We ran r²SCAN on ordered PtIn0.5Ga0.5 [Pmmn, orthorhombic] and found that its Pt 5d electron count per atom (filled states) is 9.0, its occupied Pt 5d band centre relative to E_F is -3.50 eV, its In 5s electron count per atom (filled states) is 1.2, its occupied In 5s band centre relative to E_F is -5.76 eV, its In 5p electron count per atom (filled states) is 1.8 and its occupied In 5p band centre relative to E_F is -3.82 eV.

We ran r²SCAN on MgPd4Sn2 [R-3m, rhombohedral] and found that its Pd 4d electron count per atom (filled states) is 9.4, its occupied Pd 4d band centre relative to E_F is -3.23 eV, its Sn 5s electron count per atom (filled states) is 1.4, its occupied Sn 5s band centre relative to E_F is -8.09 eV, its Sn 5p electron count per atom (filled states) is 2.8 and its occupied Sn 5p band centre relative to E_F is -3.57 eV.